am-InGaZnO₄, O atom (neighbours Ga at 1.83 Å (which has 4 O), Ga at 1.85 Å (3 O), Zn at 2.09 Å (5 O); 3.67 Å from the defect) at an O vacancy (charge +1; the missing O was bonded to 1 In and 3 Ga; nearest metals Ga at 2.0 Å, Ga at 2.3 Å, Ga at 2.4 Å, In at 2.5 Å and Ga at 3.7 Å)
functional: LAK on r²SCAN geometries
remark: a learned potential made the glass; it may ionize in a larger cell; this form is never the stable one in HSE06
s-projected atomic spin population (PAW sphere): 0.006 electrons
spin-up minus spin-down p occupancy of the atom's PAW sphere: 0.047 electrons

amorphous SiO2 with 4.1 OH per nm², reaction WF6 → WF5* + F* (opening one of the surface's Si-O bonds), 1.45 nm² cell
functional: rev-vdW-DF2//r²SCAN+rVV10
remark: not checked against measurements; one patch of a glass that a learned potential made; the slab has a lower form
ΔE_rxn (separated reactants → adsorbed products): -0.84 eV